DFT results

At the optB88-vdW//rev-vdW-DF2 level, the reaction Ni(acac)2(g) + 1/2 (CH3)3CNH2(g) → Ni(s) + 2 Hacac(g) + 3/4 C2H4(g) + 1/2 HCN(g) (Hacac: acetylacetone (enol), acac: acetylacetonate) (remark: this method missed its lab check, putting depositions too far uphill) shows a reaction energy without zero-point or thermal corrections of 1.65 eV, a ΔG at 200 °C with each gas at 1 bar of -0.01 eV, a ΔG at 300 °C with each gas at 1 bar of -0.32 eV and a ΔG at 400 °C with each gas at 1 bar of -0.62 eV.
At the RPBE//rev-vdW-DF2 level, the reaction Ti(N(CH3)2)4(g) + Si2H6(g) → TiSi2(s) + 2 HN(CH3)2(g) + 2 CH3NCH2(g) + 3 H2(g) (remark: this method missed its lab check, putting depositions too far uphill) shows a reaction energy without zero-point or thermal corrections of 1.61 eV, a ΔG at 200 °C with each gas at 1 bar of -1.65 eV, a ΔG at 300 °C with each gas at 1 bar of -2.28 eV and a ΔG at 400 °C with each gas at 1 bar of -2.90 eV.
According to rev-vdW-DF2, the reaction Ru(acac)3(g) + 1/2 H2(g) → Ru(s) + Hacac(g) + 2 CH2CO(g) + 5/2 C2H4(g) + CO2(g) (Hacac: acetylacetone (enol), acac: acetylacetonate) (remark: this method missed its lab check, putting depositions too far uphill) has a reaction energy without zero-point or thermal corrections of 3.83 eV, a ΔG at 200 °C with each gas at 1 bar of -0.58 eV, a ΔG at 300 °C with each gas at 1 bar of -1.42 eV and a ΔG at 400 °C with each gas at 1 bar of -2.24 eV.
According to RPBE//rev-vdW-DF2, the reaction MoF6(g) + 2 SiCl4(g) + 7 H2(g) → MoSi2(s) + 8 HCl(g) + 6 HF(g) (remark: this method missed its lab check, putting depositions too far uphill) has a reaction energy without zero-point or thermal corrections of 5.24 eV, a ΔG at 200 °C with each gas at 1 bar of 2.50 eV, a ΔG at 300 °C with each gas at 1 bar of 1.85 eV and a ΔG at 400 °C with each gas at 1 bar of 1.21 eV.
At the RPBE//rev-vdW-DF2 level, the reaction Al(CH3CH(CH2)CH3)3(g) + Ru(C6H6)(chd)(g) → RuAl(s) + 2 C6H6(g) + 3 CH3C(CH2)CH3(g) + 5/2 H2(g) (chd: 1,3-cyclohexadiene) (remark: this method missed its lab check, putting depositions too far uphill) shows a reaction energy without zero-point or thermal corrections of -1.22 eV, a ΔG at 200 °C with each gas at 1 bar of -5.61 eV, a ΔG at 300 °C with each gas at 1 bar of -6.39 eV and a ΔG at 400 °C with each gas at 1 bar of -7.17 eV.
According to rev-vdW-DF2, the reaction MoO2(acac)2(g) + 4/3 BH3(g) → Mo(s) + 4/3 BH2OC(CH3)(CHC(CH3)(O))(g) + 10/3 CO(g) + 3 H2(g) (acac: acetylacetonate) (remark: this method missed its lab check, putting depositions too far uphill) has a reaction energy without zero-point or thermal corrections of 3.64 eV, a ΔG at 200 °C with each gas at 1 bar of -0.56 eV, a ΔG at 300 °C with each gas at 1 bar of -1.30 eV and a ΔG at 400 °C with each gas at 1 bar of -2.04 eV.
According to rev-vdW-DF2, the reaction Ir(cod)Cp(g) + 1/2 CH3OH(g) → Ir(s) + cod(g) + CpH(g) + 1/2 HCHO(g) (cod: 1,5-cyclooctadiene) (remark: this method missed its lab check, putting depositions too far uphill) has a reaction energy without zero-point or thermal corrections of 0.43 eV, a ΔG at 200 °C with each gas at 1 bar of -0.57 eV, a ΔG at 300 °C with each gas at 1 bar of -0.77 eV and a ΔG at 400 °C with each gas at 1 bar of -0.96 eV.
According to rev-vdW-DF2, the reaction Co(Me-amd)2(g) + 7/4 BH3(g) → Co(s) + 7/4 BH2N(C(CH3)(NCH3))(CH3)(g) + 1/4 N2(g) + CH4(g) (Me-amd: N,N'-dimethylacetamidinate) (remark: this method missed its lab check, putting depositions too far uphill) has a reaction energy without zero-point or thermal corrections of -4.81 eV, a ΔG at 200 °C with each gas at 1 bar of -4.62 eV, a ΔG at 300 °C with each gas at 1 bar of -4.61 eV and a ΔG at 400 °C with each gas at 1 bar of -4.59 eV.
According to optB88-vdW//rev-vdW-DF2, PtF6(g) + Al(CH3)3(g) → Pt(s) + AlF3(g) + 3 CH3F(g) (remark: this method missed its lab check, putting depositions too far uphill) has a reaction energy without zero-point or thermal corrections of -10.93 eV, a ΔG at 200 °C with each gas at 1 bar of -11.93 eV, a ΔG at 300 °C with each gas at 1 bar of -12.16 eV and a ΔG at 400 °C with each gas at 1 bar of -12.37 eV.
At the RPBE//rev-vdW-DF2 level, the reaction WH2Cp2(g) + 2 NH3(g) → W(s) + 4 C2H4(g) + 2 HCN(g) (remark: this method missed its lab check, putting depositions too far uphill) shows a reaction energy without zero-point or thermal corrections of 2.60 eV, a ΔG at 200 °C with each gas at 1 bar of -0.22 eV, a ΔG at 300 °C with each gas at 1 bar of -0.76 eV and a ΔG at 400 °C with each gas at 1 bar of -1.30 eV.
At the rev-vdW-DF2 level, the reaction 1/3 [CuI]3(g) + 1/8 Si2H6(g) → Cu(s) + 1/4 SiI4(g) + 3/8 H2(g) (remark: this method missed its lab check, putting depositions too far uphill) shows a reaction energy without zero-point or thermal corrections of -0.58 eV, a ΔG at 200 °C with each gas at 1 bar of -0.56 eV, a ΔG at 300 °C with each gas at 1 bar of -0.56 eV and a ΔG at 400 °C with each gas at 1 bar of -0.55 eV.
At the optB88-vdW//rev-vdW-DF2 level, the reaction Ni(iPr-amd)2(g) + AlH(CH3)2(g) → NiAl(s) + HiPr-amd(g) + CH3CHCH2(g) + CH3CCH(g) + CH3CN(g) + HCN(g) + 5/2 H2(g) + CH4(g) (HiPr-amd: N,N'-diisopropylacetamidine, iPr-amd: N,N'-diisopropylacetamidinate) (remark: this method missed its lab check, putting depositions too far uphill) shows a reaction energy without zero-point or thermal corrections of 3.00 eV, a ΔG at 200 °C with each gas at 1 bar of -2.29 eV, a ΔG at 300 °C with each gas at 1 bar of -3.24 eV and a ΔG at 400 °C with each gas at 1 bar of -4.18 eV.
According to optB88-vdW//rev-vdW-DF2, the reaction 3 Al(N(CH3)2)3(g) + 2 NiCp(NO)(g) + 9/2 H2(g) → Ni2Al3(s) + 2 CpH(g) + 3 HN(CH3)2(g) + 6 CH3NCH2(g) + 2 NH3(g) + 2 H2O(g) (remark: this method missed its lab check, putting depositions too far uphill) has a reaction energy without zero-point or thermal corrections of 0.51 eV, a ΔG at 200 °C with each gas at 1 bar of -4.12 eV, a ΔG at 300 °C with each gas at 1 bar of -5.13 eV and a ΔG at 400 °C with each gas at 1 bar of -6.12 eV.
According to RPBE//rev-vdW-DF2, the reaction 5 MoH2Cp2(g) + 3/2 Si2H6(g) → Mo5Si3(s) + 10 CpH(g) + 9/2 H2(g) (remark: this method missed its lab check, putting depositions too far uphill) has a reaction energy without zero-point or thermal corrections of -3.85 eV, a ΔG at 200 °C with each gas at 1 bar of -9.32 eV, a ΔG at 300 °C with each gas at 1 bar of -10.49 eV and a ΔG at 400 °C with each gas at 1 bar of -11.64 eV.
At the rev-vdW-DF2 level, the gas–solid reaction Co(CO)3(NO)(g) + 2 SiH2Cl2(g) → CoSi2(s) + 3 CO(g) + NO(g) + 4 HCl(g), written per Co(CO)3(NO) molecule (remark: this method missed its lab check, putting depositions too far uphill) shows a reaction energy without zero-point or thermal corrections of 5.25 eV, a ΔG at 200 °C with each gas at 1 bar of 1.91 eV, a ΔG at 300 °C with each gas at 1 bar of 1.27 eV and a ΔG at 400 °C with each gas at 1 bar of 0.64 eV.